DFT results

[r2SCAN+rVV10] a shorted capacitor of wurtzite AlN (0001) between Ni-ended NiSi2(001) electrodes, 8 cation planes thick, fluorite-type NiSi2 strained to fit the film, abrupt single-domain model, polarized from bottom to top, with one N vacancy in the outermost layer at the top interface, one per 75 Å², neutral cell, planes counted from the interface that the polarization points away from (remark: not checked against measurements; an electrode reconstructed): out-of-plane polar off-centering of cations relative to anions in cation plane 1 = 0.54 angstrom, out-of-plane polar off-centering of cations relative to anions in cation plane 2 = 0.57 angstrom, out-of-plane polar off-centering of cations relative to anions in cation plane 3 = 0.57 angstrom, out-of-plane polar off-centering of cations relative to anions in cation plane 4 = 0.57 angstrom, out-of-plane polar off-centering of cations relative to anions in cation plane 5 = 0.57 angstrom, out-of-plane polar off-centering of cations relative to anions in cation plane 6 = 0.57 angstrom
[r2SCAN+rVV10] shorted capacitor of tetragonal (P4mm) BaTiO3 (001) on SrO-ended SrRuO3(001) and under Au(001), 17 cation planes terminated by TiO2, cubic perovskite SrRuO3 and fcc Au electrodes strained to the film, abrupt, single domain, P pointing away from the top electrode, planes numbered from the top electrode (remark: not checked against measurements): out-of-plane polar off-centering of cations relative to anions in cation plane 1 = 0.13 angstrom, out-of-plane polar off-centering of cations relative to anions in cation plane 2 = 0.08 angstrom, out-of-plane polar off-centering of cations relative to anions in cation plane 3 = 0.15 angstrom, out-of-plane polar off-centering of cations relative to anions in cation plane 4 = 0.12 angstrom, out-of-plane polar off-centering of cations relative to anions in cation plane 5 = 0.14 angstrom, out-of-plane polar off-centering of cations relative to anions in cation plane 6 = 0.12 angstrom